DFT results

NbWS3Se [P3m1, no. 156]
functional: DFT (r2SCAN)
density of states within about 0.2 eV of the Fermi level: 0.431 states/eV per atom

ordered Sn0.5Ge0.5 [R-3m, no. 166], +1.5% biaxial strain in the (0001) plane
functional: DFT (PBEsol)
remark: doubtful: the k-mesh, or the interpolation on it, may be too coarse
density of states within about 0.2 eV of the Fermi level: 0.056 states/eV per atom

ZrTaNb2N4 [P3m1], -2.4% biaxial strain in the (0001) plane
functional: DFT-LDA
density of states within about 0.2 eV of the Fermi level: 0.183 states/eV per atom
energy relative to the unstrained cell: 29.97 meV/atom
mean in-plane stress, positive in tension: -19.55 GPa

Mo3Al5 [P4/mmm, no. 123], +4.5% shear strain between [110] and [001]
functional: DFT-LDA
density of states within about 0.2 eV of the Fermi level: 0.655 states/eV per atom
energy relative to the unstrained cell: 7.937 meV/atom
shear stress: 3.874 GPa

hexagonal close-packed Al
functional: DFT-LDA
density of states within about 0.2 eV of the Fermi level: 0.405 states/eV per atom
mean Fermi velocity: 15.11 10⁵ m/s

CoNiSi2 [Pmc2_1, no. 26], +3% biaxial strain in the (010) plane
functional: RPBE
density of states within about 0.2 eV of the Fermi level: 0.360 states/eV per atom

PdNiGeSi [P4mm, no. 99], +1.6% biaxial strain in the (100) plane
functional: DFT (PBE)
density of states within about 0.2 eV of the Fermi level: 0.302 states/eV per atom
energy relative to the unstrained cell: 1.643 meV/atom
mean in-plane stress, positive in tension: 1.131 GPa

WMoIrCoCu4 [Amm2, no. 38]
functional: DFT (PBEsol)
density of states within about 0.2 eV of the Fermi level: 0.960 states/eV per atom

ordered Sn0.25Ge0.75 [R3m, no. 160]
functional: DFT (PBE)
density of states within about 0.2 eV of the Fermi level: 0.082 states/eV per atom

MnAl [Pm-3m, no. 221], +3% shear strain between [110] and [001]
functional: DFT (r2SCAN)
density of states within about 0.2 eV of the Fermi level: 0.514 states/eV per atom
mean Fermi velocity: 5.447 10⁵ m/s
spin polarisation near the Fermi level: -42.62 %
largest spin moment on one atom: 3.350 μB
experiment: unstrained MnAl (τ, P4/mmm): ordered moment 1.94 μB (for Mn)

TlBiCr2O6 [Pmm2, no. 25], on the lattice of TlBiMo2O6
functional: DFT (r2SCAN)
density of states within about 0.2 eV of the Fermi level: 0.401 states/eV per atom
spin polarisation near the Fermi level: 84.54 %
largest spin moment on one atom: 2.413 μB

HfZrNbSe6 [P3m1], on the lattice of HfZrNbS6
functional: PBE+D3(BJ)
density of states within about 0.2 eV of the Fermi level: 0.375 states/eV per atom